First-principles data

| Formula | Theory | Remark | Segregation energy relative to the most stable site in bulk Ru (negative = favourable) [eV] |
|---|---|---|---|
| Re diffusion along the Σ7 (21-30)[0001] symmetric tilt grain boundary in hcp Ru | DFT (PBEsol) | the same calculation in r2SCAN missed its lab check | -0.17 |